triclinic Li$_{2}$VBeH$_{6}$ (P-1) / DFT-r2SCAN / calculated energy band gap: 2.05 eV
LaGaN2 (I-42d) / r²SCANh / magnetization M: 0.00 μB/atom
triclinic K$_{2}$Pd$_{3}$F$_{12}$ (P-1) / DFT-r2SCAN / highest magnetic moment on any atom: 1.35 μB / magnetic polarization J: 0.00 T / ferromagnetic stabilization energy relative to the lowest competing magnetic order: -6.3 meV per magnetic atom
chalcopyrite zinc germanium phosphide (I-42d) / r²SCANh / calculated E$_{g}$ (direct): 2.08 eV / density: 4.18 g/cm^3 / energy above the lowest-energy combination of other phases: -43 meV per atom; vs measured: smallest direct gap 2.34 eV (300 K, reflectance spectra), density 4.17 g/cm³ (chalcopyrite)
cubic Y$_{4}$Sn$_{3}$ (I-43d) / DFT-r2SCAN / atomic volume: 28.7 Å³/atom
Ti5Nb7Cu2 (P4mm) / DFT-r2SCAN (remark: the magnetic order is undecided) / magnetization M: 0.15 μB/atom
VRh3Ge2 (P21/m) / DFT-r2SCAN / compression modulus: 185 GPa
monoclinic CaLa$_{2}$MgAl$_{2}$ (C2/m) / DFT-r2SCAN / density: 3.92 g/cm^3 / energy above the lowest-energy combination of other phases: 65 meV per atom / cohesive energy of the solid: 3.42 eV atom⁻¹ / DOS at E$_{F}$: 0.77 per eV per atom
tetragonal Fe$_{2}$NiPt (I-4m2) / DFT-PBE / density: 11.88 g/cm^3 / energy above the lowest-energy combination of other phases: 26 meV per atom / cohesive energy of the solid: 5.15 eV atom⁻¹ / DOS at E$_{F}$: 0.86 per eV per atom
tetragonal Li$_{2}$ZnSi$_{4}$ (I-4) / DFT-r2SCAN / low-frequency dielectric constant: 18.1
jacutingaite-type HgPd$_{2}$Se$_{3}$ / DFT-r2SCAN / density: 8.50 g/cm^3 / energy above the lowest-energy combination of other phases: -25 meV per atom / cohesive energy of the solid: 3.08 eV atom⁻¹ / DOS at E$_{F}$: 0.14 per eV per atom
orthorhombic perovskite potassium calcium chloride / r²SCAN with spin-orbit coupling / r2SCAN spin splitting at the valence band maximum: 0.000 meV / Rashba spin-orbit coupling strength at the top of the valence band in r2SCAN: 0.00 eV Å / spin splitting at the bottom of the conduction band with the r2SCAN meta-GGA: 0.000 meV / r²SCAN conduction-band-edge Rashba constant: 0.00 eV Å / valley splitting energy at the top of the valence band with the r2SCAN meta-GGA: 0.000 meV
monoclinic Cu$_{2}$CdO$_{4}$ (C2/m) / r²SCAN+rVV10 / E$_{f}$: -0.79 eV atom⁻¹
monoclinic Na$_{2}$MgSe$_{2}$ (P2$_{1}$/c) / r²SCAN+rVV10 / E$_{f}$: -1.36 eV atom⁻¹
Na2LiAlH6 (P21/c) / DFT-PBEsol / calculated E$_{g}$ (direct): 2.69 eV
orthorhombic RaBaSiS$_{4}$ (Pnma) / r²SCAN+rVV10 / density: 4.53 g/cm^3 / cohesive energy of the solid: 4.89 eV atom⁻¹